{"compound": "Si5C3Ge2", "space_group": "Cm, #8", "system": "neutral Ge antisite on the Si site (Ge_Si) (site 3 of 3), pure-element reservoirs, 30-atom supercell", "method": "DFT (PBEsol)", "formation enthalpy [eV]": 0.7}
{"compound": "ordered Si1.5Ge1.5N4", "space_group": "Cc, #9", "system": "C incorporated on the N sublattice (C_N) (site 4 of 8), substitution level 1/16", "method": "PBEsol+D3", "remark": "doubtful: it includes the strain energy of another functional's geometry", "substitution energy [eV]": 3.6}